Computed values

titanium disilicide (Cmcm), N diffusing interstitially
functional: r2SCAN meta-GGA
remark: not checked against measurements; an unconverged hop may be higher
activation energy for migration in the (010) plane neglecting zero-point energy: 1.12 eV
zero-point-corrected activation energy for migration in the (010) plane: 1.09 eV